r2SCAN meta-GGA run on Ge₁₈S₁₁Se₄₉Te₂₂ glass (remark: a learned potential made the glass) finished: static relative permittivity ε_r = 11.692
r2SCAN meta-GGA run on amorphous Ga66In17W17 oxide (remark: a learned potential made the glass) finished: static relative permittivity ε_r = 10.930